Simulation summary

1. Ni2Ge3O8 (C2/m): HSE06 largest atomic moment 1.70 μB, magnetisation 0.00 T, lead of parallel spins over the best other order -2 meV per magnetic atom
2. Ag2CuAsTe4 (I-4): r2SCAN+rVV10 formation energy 0.0 eV/atom